Crystal; Case; Functional; Remark; ΔE‡ relative to the separated reactants [eV]; Activation barrier relative to the adsorbed state [eV]
amorphous SiO2 with 4.1 OH/nm²; "reaction [C11H19O2]* + HfCp(NMe2)3 → NMe2* + [C11H19O2]Hf(C5H5)(NMe2)2* (HfCp(NMe2)3 = (cyclopentadienyl)tris(dimethylamido)hafnium) at a full inhibitor layer of 2,2,6,6-tetramethyl-3,5-heptanedione (enol) (bound by Hthd + OH* → C11H19O2* + H2O; 1.4 per nm²), less one molecule per cell,, supercell area of 1.45 nm²"; HSE06-D3(BJ)//r2SCAN+rVV10; "not checked against measurements; an unconfirmed saddle; one patch of a glass that a learned potential made; the slab has a lower form"; 2.05; 3.17